Computed values

With r²SCAN0, we obtain for Rb2HfO3 [Cmc21] a formation energy of -2.61 eV per atom.
With r²SCAN, we obtain for Na2LiC16Te [R-3m] a formation energy of -0.15 eV per atom.
With r²SCAN, we obtain for TiNb2Al [No. 40] a formation energy of -0.23 eV per atom.
With HSE, we obtain for ZnO [No. 216] a formation energy of -1.53 eV per atom. Experiment gives ZnO (P63mc) a formation enthalpy of -348.28 kJ/mol (298.15 K).
Calculations on Tm2W3O12 [No. 32] with r²SCANh yield a formation energy of -2.85 eV per atom.
With r²SCAN, we obtain for AlCrP2O2N4 [P21/m] a formation energy of -1.38 eV per atom.
Calculations on Se6S2 [P21/c] with r²SCAN yield a formation energy of 0.01 eV per atom.
With HSE, we obtain for Zn2(SeO3)F2 [No. 62] a formation energy of -1.65 eV per atom.
Calculations on LaSeS [P4bm] with r²SCAN yield a formation energy of -2.10 eV per atom.
With r²SCAN, we obtain for Cd4Sb4AsP3 [C2] a formation energy of -0.07 eV per atom.
Calculations on Ag6Cd3Sb4Se9S3 [R3] with r²SCANh yield a formation energy of -0.37 eV per atom.
With r²SCAN, we obtain for Ti2Ta2C3O [No. 166] a formation energy of -1.32 eV per atom.
With r²SCAN, we obtain for Zr4Tc [No. 87] a formation energy of -0.20 eV per atom.
Calculations on Y4BiPdSe3 [No. 160] with r²SCAN+rVV10 yield a formation energy of -1.59 eV per atom.
With r²SCAN+rVV10, we obtain for B3AsSe2 [No. 156] a formation energy of -0.13 eV per atom.
Calculations on BaSrPdO3 [No. 70] with r²SCAN+rVV10 yield a formation energy of -2.30 eV per atom.
With r²SCAN, we obtain for Nb3P [I-4] a formation energy of -0.70 eV per atom.
Calculations on W3Si2O12 [No. 60] with r²SCAN+U yield a formation energy of -2.42 eV per atom.
With r²SCAN, we obtain for Sr2PtIn2As3 [P-6m2] a formation energy of -0.93 eV per atom.
With r²SCAN, we obtain for InGeTe2 [P4/mmm] a formation energy of -0.17 eV per atom.
Calculations on Cs5GeSb2As [No. 62] with HSE yield a formation energy of -0.44 eV per atom.
With r²SCAN+rVV10, we obtain for NaInSb2 [No. 4] a formation energy of -0.27 eV per atom.
Calculations on TlTaSe3 [Pnma] with r²SCAN+rVV10 yield a formation energy of -0.76 eV per atom.
Calculations on MnCoSi3 [Pbcn] with r²SCAN yield a formation energy of -0.27 eV per atom.